Calculated properties

When ScFeH4 (P4/mmm) is calculated with DFT (r2SCAN), the E_form is -0.30 eV atom⁻¹.
When LiVO3 (C2/c) is calculated with r²SCAN+rVV10, the E_form is -2.51 eV atom⁻¹.
When GaAlN2 (P3m1) is calculated with r²SCAN+rVV10, the E_form is -1.19 eV atom⁻¹.
When BeSO4 (Pc) is calculated with PBE0, the E_form is -1.92 eV atom⁻¹. In experiments on BeSO4 (I-4), the formation enthalpy is -281 kcal/mol (298 K).
We ran DFT (r2SCAN) on RbCr2NS2 (P4/mmm) and found that its E_form is -0.97 eV atom⁻¹.
When AgIn2S3I (Cm) is calculated with DFT (r2SCAN), the E_form is -0.61 eV atom⁻¹.
When AgAuIn2Te4 (P-42m) is calculated with r²SCAN+rVV10, the E_form is -0.29 eV atom⁻¹.
We ran r²SCAN+rVV10 on Rb3AuHg2Pb2 (C2/m) and found that its E_form is -0.26 eV atom⁻¹.
When RbNiCl3 (Pm-3m) is calculated with r²SCAN+U+rVV10, the E_form is -1.52 eV atom⁻¹.
We ran r²SCAN+U on FeCrVO7 (P-1) and found that its E_form is -1.88 eV atom⁻¹.
We ran DFT (r2SCAN) on ThIr2Si2 (I4/mmm) and found that its E_form is -1.13 eV atom⁻¹.
When EuF2 (P4/nmm) is calculated with DFT (r2SCAN), the E_form is -4.04 eV atom⁻¹. In experiments on EuF2 (Fm-3m), the formation enthalpy is -1188 kJ/mol.
We ran hybrid DFT (HSE06) on LuAc2ScO6 (P21/c) and found that its E_form is -3.60 eV atom⁻¹.
We ran r²SCAN+rVV10 on TlCdCl3 (Pnma) and found that its E_form is -1.38 eV atom⁻¹.
We ran DFT (r2SCAN) on La2N (R-3m) and found that its E_form is -1.01 eV atom⁻¹.
We ran DFT (r2SCAN) on LiMoO2 (P21/m) and found that its E_form is -2.09 eV atom⁻¹.
When AgCoF6 (P-1) is calculated with r²SCAN+U, the E_form is -1.64 eV atom⁻¹.
We ran DFT (r2SCAN) on ThB2C (R-3m) and found that its E_form is -0.59 eV atom⁻¹.
We ran DFT (r2SCAN) on TaMoB4 (P6/mmm) and found that its E_form is -0.48 eV atom⁻¹.
We ran DFT (r2SCAN) on HgNiF6 (R-3) and found that its E_form is -1.66 eV atom⁻¹.
We ran r²SCAN+rVV10 on K3Bi (P63/m) and found that its E_form is -0.45 eV atom⁻¹. Measurements on K3Bi (Na3Bi type, P63/mmc) find a formation enthalpy of -54.1 kcal/mol (298 K).
We ran hybrid DFT (HSE06) on HgAl2CrF8 (Cmmm) and found that its E_form is -3.13 eV atom⁻¹.
When Cu3I2Cl (Cmc21) is calculated with HSE06+D3, the E_form is -0.37 eV atom⁻¹.
When NaMg2Cd2P3 (R-3m) is calculated with DFT (PBEsol), the E_form is -0.41 eV atom⁻¹.
We ran DFT (PBE) on thortveitite-type In2Ge2O7 (C2/m) and found that its E_form is -1.59 eV atom⁻¹.
We ran r²SCAN0 on Li2BeF4 (Pnma) and found that its E_form is -3.42 eV atom⁻¹. As measured, Li2BeF4 (R-3) has a formation enthalpy of -2274 kJ/mol (298 K).
We ran DFT (r2SCAN) on Hf2Al3C4 (R-3m) and found that its E_form is -0.60 eV atom⁻¹.
When Pt6BeHg2 (P-3m1) is calculated with DFT (r2SCAN), the E_form is -0.09 eV atom⁻¹.
When MnZrTe3 (R-3) is calculated with r²SCAN+rVV10, the E_form is -0.79 eV atom⁻¹.
When ScCoInAl4 (P4/mmm) is calculated with DFT (r2SCAN), the E_form is -0.42 eV atom⁻¹.
When TiVBr4 (P2/m) is calculated with r²SCAN+U+rVV10, the E_form is -1.34 eV atom⁻¹.
We ran r²SCAN+D4 on LaCuSe2 (P21/c) and found that its E_form is -1.55 eV atom⁻¹.